[r2SCAN+rVV10] unsupported (111) nanosheet comprising 5 cationic layers of orthorhombic Pca21-ZrO₂, polar axis c, in-plane lattice relaxed, with areas as cut, with 1 × (OH⁻ added on the positive face and H⁺ added on the negative face) per 46 Å² cell (remark: not checked against measurements): bond length averaged over cation layer 1 counting inward from the face toward which the polarization points = 2.145 Å, bond length averaged over cation layer 2 counting inward from the face toward which the polarization points = 2.141 Å, bond length averaged over cation layer 3 counting inward from the face toward which the polarization points = 2.139 Å, bond length averaged over cation layer 4 counting inward from the face toward which the polarization points = 2.138 Å, bond length averaged over cation layer 5 counting inward from the face toward which the polarization points = 2.115 Å
[r2SCAN+rVV10] unsupported (111) nanosheet comprising 8 cationic layers of m-Hf₀.₅Zr₀.₅O₂ (P21/c), Hf and Zr in alternate planes, in-plane lattice relaxed, with areas as cut, bare (remark: not checked against measurements): bond length averaged over cation layer 1 counting inward from the surface with the higher vacuum level E_vac = 2.103 Å, bond length averaged over cation layer 2 counting inward from the surface with the higher vacuum level E_vac = 2.125 Å, bond length averaged over cation layer 3 counting inward from the surface with the higher vacuum level E_vac = 2.127 Å, bond length averaged over cation layer 4 counting inward from the surface with the higher vacuum level E_vac = 2.128 Å, bond length averaged over cation layer 5 counting inward from the surface with the higher vacuum level E_vac = 2.128 Å, bond length averaged over cation layer 6 counting inward from the surface with the higher vacuum level E_vac = 2.127 Å
[r2SCAN+rVV10] free-standing HfO₂ slab (parent phase: tetragonal P42/nmc, orientation: (112), cation layers: 8), indexed on a 3.6 × 3.6 × 5.2 Å cell, bare (remark: not checked against measurements; it may have no barrier to the lower form; only metastable): bond length averaged over cation layer 1 counting inward from the surface with the higher vacuum level E_vac = 2.073 Å, bond length averaged over cation layer 2 counting inward from the surface with the higher vacuum level E_vac = 2.132 Å, bond length averaged over cation layer 3 counting inward from the surface with the higher vacuum level E_vac = 2.124 Å, bond length averaged over cation layer 4 counting inward from the surface with the higher vacuum level E_vac = 2.148 Å, bond length averaged over cation layer 5 counting inward from the surface with the higher vacuum level E_vac = 2.151 Å, bond length averaged over cation layer 6 counting inward from the surface with the higher vacuum level E_vac = 2.122 Å